DFT results

* alpha-NaFeO2 in R-3m, temperature: 300: Boltzmann equation in r2SCAN+U (remark: without scattering by spins) mean lattice thermal conductivity in r2SCAN+U at 300 K 11.7 W/(m K), lattice thermal conductivity in its worst direction at 300 K by the Boltzmann equation in r2SCAN+U 7.43 W/(m K), ratio of the best direction's lattice thermal conductivity to the worst's at 300 K by the Boltzmann equation in r2SCAN+U 1.85
* K3Ni2O4 in #63, temperature: 300: Boltzmann equation in r2SCAN+U (remark: without scattering by spins) mean lattice thermal conductivity in r2SCAN+U at 300 K 2.78 W/(m K), lattice thermal conductivity in its worst direction at 300 K by the Boltzmann equation in r2SCAN+U 1.62 W/(m K), ratio of the best direction's lattice thermal conductivity to the worst's at 300 K by the Boltzmann equation in r2SCAN+U 2.76